## monoclinic ordered ZrNiGe₀.₅Si₁.₅ (space group Pm)
DFT-PBEsol results
mean Zr-site bond distance (CN = 12): 2.901 angstrom

## monoclinic Ge1 Ni3 Si3 Zr1 (space group Pm)
DFT-PBEsol results
mean Zr-site bond distance (CN = 12): 2.929 angstrom

## monoclinic Nb3 Zr5 (space group Pm)
DFT (LDA) results
mean Zr-site bond distance (CN = 12): 3.076 angstrom